Calculated properties

When gaseous Re(NH2)⁺ (sextet, cation of: amidorhenium) is calculated with ωB97X-D3(BJ), the vibrational zero-point energy is 0.649 eV.

We ran ωB97X-D3(BJ) on gaseous Rh(Me-amd)(CO)2 (name: dicarbonyl(N,N'-dimethylacetamidinato)rhodium) and found that its vibrational zero-point energy is 4.066 eV.

We ran ωB97X-D3(BJ) on gaseous ScHEt2⁻ (doublet, rearranged, anion of: diethylhydridoscandium) and found that its vibrational zero-point energy is 3.516 eV.

When gaseous GaH3(NH3) (name: amminetrihydridogallium) is calculated with ωB97X-D3(BJ), the vibrational zero-point energy is 1.611 eV, the min. harmonic vib. freq. is 114 1/cm and the highest harmonic frequency ω_max is 3628 1/cm.